| formula | space group | case | method | remark | result |
|---|---|---|---|---|---|
| GaAlSb2 | P-4m2 | Re on Al's site, an ordered alloy, in the growth that favours it most, with chemical potentials relative to the elements of -0.21 eV for Re and -0.48 eV for Al | r2SCAN+rVV10 with HSE06 band edges | the defect may not keep this charge in a larger cell; not checked against measurements | formation energy with Fermi level at valence band top (charge +2) 3.26 eV |
| ordered AlSb0.5As0.5 | P-4m2 | hydrogen substitutional on antimony (HSb), chemically ordered alloy, growth conditions giving the lowest formation energy, Δμ(H) = -0.71 eV, Δμ(Sb) = -0.48 eV with respect to elemental H and Sb | r2SCAN+rVV10 with HSE06 band edges | not checked against measurements | formation energy with Fermi level at valence band top (charge +2) 2.03 eV; formation energy with Fermi level at valence band top (charge +1) 2.40 eV; formation energy with Fermi level at valence band top (charge 0) 2.49 eV; formation energy with Fermi level at valence band top (charge -1) 3.99 eV; formation energy with Fermi level at valence band top (charge -2) 5.39 eV; formation energy with Fermi level in mid gap 2.49 eV |
| ZrSiO4 | I41/amd | Re on Zr's site, in the growth that favours it most, with chemical potentials relative to the elements of 0 eV for Re and -6.55 eV for Zr | r2SCAN with HSE06 band edges | not checked against measurements | formation energy with Fermi level at valence band top (charge -3) 19.81 eV; formation energy with Fermi level in mid gap 2.94 eV |
| stibnite Sb2S3 | Pnma | hafnium substitutional on antimony (HfSb), 4c Wyckoff site, 5-fold coordinated by sulfur at 2.70 Å on average, optimal growth conditions for incorporation, hafnium and antimony chemical potentials of -4.35 and 0 eV relative to the pure elements | r2SCAN+rVV10 with HSE06 band edges | not checked against measurements | formation energy with Fermi level at valence band top (charge +1) -0.28 eV; formation energy with Fermi level at valence band top (charge 0) 1.23 eV; formation energy with Fermi level at valence band top (charge -1) 2.58 eV; formation energy with Fermi level in mid gap 0.63 eV |
| orthorhombic Sb2Se3 | - | carbon in an interstitial position (C_i), optimal growth conditions for doping, C at 0 eV on a chemical-potential scale where the pure element is 0 | r2SCAN+rVV10 with HSE06 band edges | a lower state may be missing; not checked against measurements | formation energy with Fermi level at valence band top (charge +4) 1.23 eV; formation energy with Fermi level at valence band top (charge +3) 1.84 eV; formation energy with Fermi level at valence band top (charge +2) 2.01 eV; formation energy with Fermi level at valence band top (charge +1) 3.04 eV; formation energy with Fermi level at valence band top (charge 0) 3.79 eV; formation energy with Fermi level at valence band top (charge -1) 4.26 eV |
| cubic Sc2O3 | Ia-3 | calcium substitutional on scandium (CaSc), at the 8a Wyckoff position, CN = 6 (O), d_avg = 2.12 Å, growth conditions most favourable for incorporation, Δμ(Ca) = -5.43 eV, Δμ(Sc) = -8.01 eV, zero = pure element | r2SCAN with HSE06 band edges | not checked against measurements | formation energy with Fermi level at valence band top (charge +1) 1.38 eV; formation energy with Fermi level at valence band top (charge -1) 2.81 eV; formation energy with Fermi level in mid gap -0.04 eV |
| rock-salt PbS | - | niobium substitutional on lead (NbPb), at the chemical-potential limit giving the lowest formation energy, Δμ(Nb) = -1.57 eV, Δμ(Pb) = 0 eV (elemental references) | r2SCAN+rVV10 with HSE06 band edges + a hydrogenic model with r2SCAN's band mass | not checked against measurements | formation energy with Fermi level at valence band top (charge +2) 0.52 eV; formation energy with Fermi level at valence band top (charge +1) 1.32 eV; formation energy with Fermi level at valence band top (charge 0) 2.12 eV |
| alpha-quartz GeO2 | P3121 | indium substitutional on germanium (InGe), using elemental reference phases for the atomic chemical potentials | HSE06 | not converged with the cell's size; not checked against measurements | formation energy with Fermi level at valence band top (charge +3) -1.08 eV |